[HISS] N on O's site near the interface of amorphous Al2O3 on amorphous InGaZnO4, 1.8 Å into the amorphous InGaZnO4 from interface 2, at a site bonded to 2 In + 2 Zn (remark: one site in one model; a metastable level in HSE06; the glass itself may hold the carrier; includes a wider rearrangement of the stack; not converged with the cell's size; an unsure charge correction; the same calculation in HSE06 missed its lab check): (+4/+3) charge transition level above the VBM of amorphous InGaZnO4 = 3.32 eV
[HISS] O vacancy with extra NH, near the a-SiO2/a-InGaZnO4 interface, 1.3 Å into the amorphous InGaZnO4 from interface 1 (remark: one site in one model; a metastable level in HSE06; the glass itself may hold the carrier; the passivant doesn't stay bonded at the defect; the defect moves or rebonds away from this site; includes a wider rearrangement of the stack; an unsure charge correction; the same calculation in HSE06 missed its lab check): (+5/+4) charge transition level above the VBM of amorphous InGaZnO4 = 3.31 eV
[TASK] near-interfacial O_i defect in an a-HfO2/a-InGaZnO4 stack, 5.5 Å into the amorphous HfO2 from interface 2, bonded to 2 Hf + 1 O at charge +2, bonded to 3 Hf at charge -2 (remark: one site in one model; the defect moves or rebonds away from this site; not converged with the cell's size; the same calculation in HSE06 missed its lab check): (0/-2) charge transition level above the VBM of amorphous InGaZnO4 = 1.20 eV